First-principles data

gaseous CoO2⁻ (quintet, anion of: cobalt dioxide) was studied in ωB97M-V//ωB97X-D3(BJ) (remark: the triplet is spin-contaminated, so the true gap may differ much), where its quintet-to-triplet electronic energy change equals 0.31 eV.